DFT results

| Crystal | Case | Functional | Remark | Transition-state energy relative to the isolated neutral passivated site and gas-phase H₂ [eV] |
|---|---|---|---|---|
| arsenic dangling bond with two Ga back-bond neighbors near the interface between Al₂O₃ and As-terminated GaAs(001) | 0.7 Å into the GaAs from interface 1, the upper As-terminated (001) face of GaAs against Al2O3, total charge 0, reaction: As-H + H′2 → As-H′ + HH′ | RPBE | one path at one site in one model; an end point may not be fully relaxed; more than one step, with one saddle converged; not checked against measurements | 1.53 |
| a Si dangling bond (backed by three C) near the interface of SiO2 on the polar faces of 4H-SiC | 0.8 Å into the 4H-SiC from interface 1, the Si face, (0001), of 4H-SiC against SiO2, total charge 0, reaction: Si-H + H′2 → Si-H′ + HH′ | HISS | one path at one site in one model; an end point may not be fully relaxed; the same calculation in HSE06 missed its lab check | 3.06 |
| interfacial Ge dangling bond (Si₂Ge back-bonds) at SiO₂ on unstrained Si₀.₅Ge₀.₅(001) | 0.9 Å into the Si0.5Ge0.5 from interface 1, total charge 0, reaction: Ge-H + H′2 → Ge-H′ + HH′ | r2SCAN | one path at one site in one model; HSE06 and r2SCAN have different tops; the same calculation in HSE06 missed its lab check | 3.36 |